First-principles data

1. monoclinic WO3 (P21/c), at 600 K: r2SCAN lattice thermal conductivity 3.9 W/(m K), isotopically pure lattice thermal conductivity 3.9 W/(m K), lattice thermal conductivity in 100 nm grains 3.6 W/(m K), lattice thermal diffusivity 1.4 mm²/s, isochoric heat capacity 2.79 MJ/(m³ K), heat capacity weighted anharmonic linewidth percent of frequency 4.1
2. triclinic LaNiO4 (P-1), at a temperature of 300 K: r²SCAN+U lattice thermal conductivity (a) 7.5 W/(m K), lattice thermal conductivity (b) 7.0 W/(m K), lattice thermal conductivity (c) 5.5 W/(m K)